Computed values

We ran rVV10 on TlGaSSe (#187) and found that its frequency of the lowest Γ-point optical mode (negative values denote imaginary frequencies) is 16.41 cm⁻¹.
We ran PBE on Cu6ZnBi (#25) ((010) plane strained biaxially by -2%) and found that its mean density of states in a window of roughly ±0.2 eV centred on EF is 0.302 states/eV per atom, its E_strained − E_unstrained is 1.988 meV per atom and its avg. in-plane stress (+ = tension) is -0.896 GPa.